Formula  Space group  Theory  Result
Nb6W5Al  Immm  r²SCAN  elastic tensor component C44 79.6 GPa; elastic tensor component C55 94.1 GPa; elastic tensor component C66 79.6 GPa
h-TbInO3  -  r²SCAN  elastic tensor component C11 231 GPa; elastic tensor component C12 120 GPa; elastic tensor component C13 118 GPa; elastic tensor component C33 273 GPa; elastic tensor component C44 71.5 GPa